gas-phase protolysis Mo(CH2CHCH2)Cp(CO)2 + CH3OH → Mo(CH3O)Cp(CO)2 + CH3CHCH2 by ωB97M-V//ωB97X-D3(BJ) (remark: this method missed its lab check on transition metals' reaction enthalpies) => reaction enthalpy at 298 K 49.5 kJ/mol, Gibbs energy of reaction at 100 °C and 1 bar 38.2 kJ/mol, Gibbs energy of reaction at 200 °C and 1 bar 35.5 kJ/mol, Gibbs energy of reaction at 300 °C and 1 bar 32.9 kJ/mol, Gibbs energy of reaction at 400 °C and 1 bar 30.3 kJ/mol
gas-phase ligand-exchange reaction RhCl(PF3)2 + SiH2Cl2 → RhH(PF3)2 + SiHCl3 by PW6B95-D3(BJ)//ωB97X-D3(BJ) (remark: not checked against measurements) => reaction enthalpy at 298 K 2.6 kJ/mol
the gas-phase reaction SiCl3N(C(CH3)(NCH3))(CH3) → SiCl3N(C(CH3)(N))(CH3) + CH3 by r²SCAN-D4//PBE0-D3(BJ) (remark: not checked against measurements) => reaction enthalpy at 298 K 326.1 kJ/mol
gas-phase reaction cod → cyclo[CH2CHCHCH2CHCHCHCH] + H2, cod: 1,5-cyclooctadiene by PBE0-D3(BJ) (remark: not checked against measurements) => reaction enthalpy at 298 K 119.7 kJ/mol, reaction entropy at 298 K and 1 bar 123 J/(mol K)
the gas-phase reaction vtms → CH3CHCH2 + Si(CH3)2, vtms: vinyltrimethylsilane, SiC5H12 by ωB97M(2)//PBE0-D3(BJ) (remark: not checked against measurements) => reaction enthalpy at 298 K 260.3 kJ/mol
the gas-phase reaction SiH2(CH3)2 → C2H6 + SiH2 by r²SCAN-D4//PBE0-D3(BJ) (remark: not checked against measurements) => reaction enthalpy at 298 K 293.7 kJ/mol
gas-phase reaction SiH3CH2CHCH2 → CH2CHCH2 + SiH3 by r²SCAN+rVV10//PBE0-D3(BJ) => reaction enthalpy at 298 K 265.0 kJ/mol
gas-phase reaction ZnBr2 → ZnBr + Br by r²SCAN+rVV10//PBE0-D3(BJ) => reaction enthalpy at 298 K 372.9 kJ/mol